Task: estimate the GGA-PBEsol result for BeZnGe$_{2}$As$_{4}$ (space group I$\bar{4}$).
Answer: K$_{0}$ 72 GPa